DFT (LDA) run on ZnCdTe2 in P-4m2 finished: lattice constant a = 4.380 Å, lattice constant c = 6.261 Å
SevenNet-l3i5 (machine-learned potential) run on GeSiO4 in C222_1 finished: formation energy = -2.19 eV per atom
SevenNet-l3i5 (machine-learned potential) run on Sn2PtS4Se2, P_{Se} center in a sheet, 1 in 6 finished: substitution energy = 0.61 eV
PW91 run on lithium, (0001)-oriented film, about 10 Å thick, with Sc for the outermost Li finished: density of states within about 0.2 eV of the Fermi level = 1.368 states/eV per atom
SevenNet-0 (machine-learned potential) run on (110) L10 NiCu surface, 7.0 Å film finished: surface energy = 1.70 J/m²
HSE06@PBE run on W2S3Se in Pm, nanosheet, 1 layer (remark: doubtful) finished: electron affinity = 3.14 eV
SevenNet-l3i5+D3(BJ) (machine-learned potential) run on Pb2ZrTiO6 in P4mm finished: volume = 13.9 Å³ per atom
MACE-MPA-0 (machine-learned potential) run on Ba4Zn3CdO4Se4 in Pm finished: volume = 23.7 Å³ per atom